Computed values

When rhombohedral Zn4Rh3 (R-3, No. 148) is calculated with r2SCAN with the coupling to phonons, the electronic heat capacity coefficient calculated with r2SCAN, after any correction for spin-orbit interaction is 7.82 mJ/(mol K²). We ran Eliashberg theory (on r2SCAN's linear response, with PBEsol's spin-orbit correction) on Nb3Bi (Pm-3n) and found that its electronic heat capacity coefficient calculated with r2SCAN, after any correction for spin-orbit interaction is 5.17 mJ/(mol K²), its Tc (anisotropic Eliashberg, r2SCAN, any SOC correction included) is 1.5 K, its λep is 0.509, its Tc from the isotropic Eliashberg equations using r2SCAN with any SOC correction applied is 1.5 K, its clean-limit London penetration depth (r2SCAN, with any spin-orbit correction) is 121 nm and its clean-limit coherence length (r2SCAN, with any SOC correction) is 170 nm. When tetragonal AgIrHf4 (P4/mmm, No. 123) is calculated with Eliashberg theory (on r2SCAN's linear response, with PBEsol's spin-orbit correction), the electronic heat capacity coefficient calculated with r2SCAN, after any correction for spin-orbit interaction is 9.50 mJ/(mol K²), the Tc (anisotropic Eliashberg, r2SCAN, any SOC correction included) is 0.0 K, the λep is 0.29, the superconducting critical temperature Tc from the isotropic Eliashberg equations is 0.0 K, the λ⟨ω²⟩ (r2SCAN, with any SOC correction) is 51 meV² and the r2SCAN logarithmically averaged phonon energy ħω_log, with the spin-orbit coupling correction if any is 11.8 meV. We ran r2SCAN with the coupling to phonons on beta′-AgZn (Pm-3m) and found that its electronic heat capacity coefficient calculated with r2SCAN, after any correction for spin-orbit interaction is 1.54 mJ/(mol K²). We ran r2SCAN with the coupling to phonons on CaTiAs2 (R-3m) and found that its electronic heat capacity coefficient calculated with r2SCAN, after any correction for spin-orbit interaction is 2.32 mJ/(mol K²). When tetragonal Ta3Se2 (I4/mmm, No. 139) is calculated with Eliashberg theory (on r2SCAN's linear response, with PBEsol's spin-orbit correction), the electronic heat capacity coefficient calculated with r2SCAN, after any correction for spin-orbit interaction is 8.16 mJ/(mol K²), the Tc (anisotropic Eliashberg, r2SCAN, any SOC correction included) is 2.5 K, the λep is 0.58, the superconducting critical temperature Tc from the isotropic Eliashberg equations is 2.0 K, the clean-limit London penetration depth (r2SCAN, with any spin-orbit correction) is 63 nm and the clean-limit coherence length (r2SCAN, with any SOC correction) is 222 nm. We ran Eliashberg theory (on r2SCAN's linear response, with PBEsol's spin-orbit correction) on tetragonal Ta5Sr2O9 (P4/mmm, No. 123) and found that its electronic heat capacity coefficient calculated with r2SCAN, after any correction for spin-orbit interaction is 6.16 mJ/(mol K²), its Tc (anisotropic Eliashberg, r2SCAN, any SOC correction included) is 1.2 K, its λep is 0.23, its superconducting critical temperature Tc from the isotropic Eliashberg equations is 0.0 K, its λ⟨ω²⟩ (r2SCAN, with any SOC correction) is 387 meV² and its r2SCAN logarithmically averaged phonon energy ħω_log, with the spin-orbit coupling correction if any is 29.3 meV. When tetragonal TaHfN (P4/nmm, No. 129) is calculated with Eliashberg theory (on r2SCAN's linear response, with PBEsol's spin-orbit correction), the electronic heat capacity coefficient calculated with r2SCAN, after any correction for spin-orbit interaction is 5.11 mJ/(mol K²), the Tc (anisotropic Eliashberg, r2SCAN, any SOC correction included) is 5.5 K, the λep is 0.65, the superconducting critical temperature Tc from the isotropic Eliashberg equations is 4.1 K, the r2SCAN pairing gap variation over the Fermi surface, with spin-orbit correction if any is 96 % and the clean-limit London penetration depth (r2SCAN, with any spin-orbit correction) is 53 nm.